Calculated properties

formula & theory & remark & result \\
\hline
single P atom adsorbed on Mo(100) & r2SCAN+rVV10 & this method missed its lab check on barriers; the slab's magnetism may be an artefact & adatom migration barrier for hopping in the most favourable direction 1.807 eV \\
a single Co adatom on Au(111) under 3% of biaxial tension & RPBE & not checked against measurements & adatom migration barrier for hopping in the most favourable direction 0.071 eV; E$_a$ for exchange with a surface atom 0.167 eV \\
a single W adatom on one layer of pseudomorphic Cu on Ir(111) & DFT (PBEsol) & not checked against measurements; the adatom is metastable, as it's lower once it enters or rearranges the surface; it may sink or react before it hops; it's partly embedded in the top layer; the added element's arrangement is assumed & adatom migration barrier for hopping in the most favourable direction 2.062 eV; E$_a$ for exchange with a surface atom 0.181 eV \\